Calculations on HfZr3Ni2Ge2Si2 in No. 8 (ε_biax = -4.5% in the (010) plane, all other strains zero) with r2SCAN meta-GGA yield an average distance from each atom to its closest neighbor of 2.418 Å, a shortest Hf–neighbor distance in the first coordination shell of 2.654 Å and a longest center-to-vertex distance in the Hf coordination polyhedron of 2.902 Å.

Calculations on Sr2CaZr3O9 in No. 6 with r2SCAN+D3(BJ) (remark: doubtful: it includes the strain energy of another functional's geometry) yield a heat of formation of -3.64 eV atom⁻¹.

Calculations on CaIn2I4 in No. 12 with WC yield a computed bandgap energy of 2.26 eV.

Calculations on K2Li4LuScSb4 in No. 12 with HSE06 hybrid DFT yield a shortest Li–neighbor distance in the first coordination shell of 2.635 Å and a longest center-to-vertex distance in the Li coordination polyhedron of 2.709 Å.

With r2SCAN meta-GGA, we obtain for CoAlGe in No. 119 (remark: doubtful) an energy relative to the P4/nmm ordering of -49.32 meV per atom.

Calculations on MoFe8 in No. 139 with PET-OMat-S (machine-learned potential) yield a polycrystalline shear modulus in the Voigt-Reuss-Hill approximation of 69.30 GPa, a Young's modulus (Voigt–Reuss–Hill average) of 156.7 GPa, an elastic stiffness coefficient c11 of 204.0 GPa, an elastic stiffness coefficient c12 of -63.26 GPa, an elastic stiffness coefficient c13 of 60.17 GPa and an elastic stiffness coefficient c33 of 129.1 GPa.

With BEEF-vdW, we obtain for Ga8P3Sb5 in No. 156 a heat of formation of -0.18 eV atom⁻¹.

With r2SCAN meta-GGA, we obtain for Ni2AuSn4 in No. 166 (pressure: 8 GPa) an average volume per atom of 18.5 Å³ per atom.

With optB88-vdW, we obtain for Co4CuAg in P4/mmm a net magnetic moment μ of 1.04 μB/atom.

With GLLB-SC, we obtain for β-acetonitrile (C2H3N) in No. 36 (pressure: 6 GPa) a harmonic mean of the directional hole effective masses of 1.259 m_e.

Calculations on MoWSb3 in No. 8 (pressure: 1 GPa) with DFT (PBEsol) yield an electronic DOS in a window of about ±0.2 eV centered on the Fermi energy of 0.459 states/eV per atom.

Calculations on C8H7BrO2Ru in No. 2 with rVV10 (remark: doubtful) yield a harmonic mean of the directional hole effective masses of 6.722 m_e.